compound & system & method & remark & distance from the Cu atom to its nearest neighbour, O (charge 0) [Å] & displacement of the Cu atom from the lattice site (charge 0) [Å] \\
\hline
zircon-type HfSiO$_{4}$ & copper substitutional on hafnium & r²SCAN & this charge state isn't settled & 2.02 & 0.38 \\